Simulation summary

Calculations on γ-molybdenum monocarbide [P-6m2] (r2SCAN structure) with LAK yield a v_F (Fermi-surface average) of 6.06 ×10⁵ m/s.
With ωB97M-V//ωB97X-D3(BJ), we obtain for gaseous BH(OEt) (name: ethoxohydridoboron) an energy change of the cation on relaxation from the neutral geometry of -1.70 eV.
With rev-vdW-DF2, we obtain for BC adsorbed on Mo(110) a minimum bond length from adsorbed-species boron to surface molybdenum of 2.15 Å, a minimum bond length from adsorbed-species carbon to surface molybdenum of 2.03 Å and an adsorbate B–C bond length of 1.47 Å.
Calculations on the etch step (*O)3Si(OSi(CH3)3) + HCl(g) → (*O)2SiCl(OSi(CH3)3) + *OH (HCl breaking the Si-O back bond) on amorphous SiO2 surface with OSiMe3 and OH coverages of 2.1 and 2.1 nm⁻², respectively (at the Si that starts bonded to O at 1.59, O at 1.61, O at 1.65 and O at 1.65 Å, whose 1.65 Å bond breaks, 1.45 nm² cell) with HSE06-D3(BJ)//r²SCAN+rVV10 with a CCSD(T) cluster correction (remark: not checked against measurements; one patch of a glass that a learned potential made; one site of one small amorphous model) yield a reactant adsorption energy (negative if bound) of -0.35 eV and a reaction energy from separated reactants to product of -0.81 eV.
Calculations on the reaction Si-O + H2O → Si-OH + H-O of one molecule with one Si-O bond in ZrSiO4 (amorphous) (at one 1.58 Å bond picked as typical, with the attacked Si bonded to 4 O, and the leaving O to 1 Si and 1 Zr at an angle of 140° to the bond) with r²SCAN+rVV10 (remark: this method missed its lab check on reaction energies; a learned potential made the glass; other bonds change too; the search is unsure in glasses with a metal; the attacked bond doesn't fully break) yield a ΔE_rxn (vs. free molecule + empty glass, negative = favourable) of 0.33 eV.
Calculations on the gas-phase dissociative ionization e⁻ + InMeF(dmp) → InMe(dmp)⁺ + F + 2 e⁻ (dmp: 3-dimethylaminopropyl) with r²SCAN-D4//ωB97X-D3(BJ) (remark: not checked against measurements) yield a thermochemical threshold E_th(0 K) of 10.38 eV.
With r²SCAN + Landauer transport, we obtain for the bcc W(110) / 4 atomic planes of hcp Ti(0001) / fcc Cu(111) junction (listed from the bottom up, matched at 10:9:12 surface cells, strained by up to 2.2%, each crystal's close-packed rows turned from the last one's by 0° then 29°) (remark: this method missed its lab check on sharp joins of pure metals; an idealized interface) a resistance–area product (RA) of 6.00 fΩ m², an average electron reflection coefficient, incident from the bottom W of 83.1 %, a mean electron reflection probability for incidence from the upper Cu of 87.3 % and a Landauer conductance per unit cross-sectional area of 0.1420 ×10¹⁵ S/m².
With r²SCAN+rVV10, we obtain for the band of the C-H stretch of CH bonded to three Si (12 modes per cell) on H-terminated 4H-SiC(000-1) (one H per surface C atom) (1.0 nm² cell) an ω_harm (lowest mode of the band) of 2981 cm^-1 and a harmonic wave number of the uppermost mode in the band of 2986 cm^-1.